DFT results

ZnScSi [#187]; GGA-PBE; density of states N(E) averaged over approximately E_F ± 0.4 eV: 0.431 states/eV per atom; highest phonon frequency at q = 0 for the cell used in the calculation: 341.6 1/cm
TiCdAs2 [#160]; PET-OMAD-S (machine-learned potential) (remark: without LO-TO splitting); highest Γ-point phonon frequency: 303 1/cm